Calculated properties

* (100) tetragonal SrLi₂GeS₄ surface (space group I4̄2m, No. 121): r2SCAN meta-GGA ionization energy 6.7 eV
* (100) orthorhombic Ge₃Se₄ surface (space group P2₁2₁2₁, No. 19): r²SCAN+rVV10 ionization energy 5.5 eV
* PoO2 (space group Fm-3m), (311) surface: r2SCAN meta-GGA ionization energy 5.6 eV
* CdGa4Sb4S (space group R3m), (11-20) surface: r²SCAN+rVV10 ionization energy 5.0 eV